DFT results

| compound | space group | system | functional | volume [Å^3/atom] |
|---|---|---|---|---|
| TiPd7 | I4/mmm | +2.4% isotropic strain within the (100) plane | EAM (force field) | 15.4 |
| WRu4Al3 | I4/mmm | [100] axis strained uniaxially by -2.25% | MACE-MPA-0 (machine-learned potential) | 13.9 |
| MgSi5 | P-6m2 | - | r2SCAN meta-GGA | 15.1 |
| Cu2ZrCl6 | R3 | - | HSE06+D3(BJ) | 22.6 |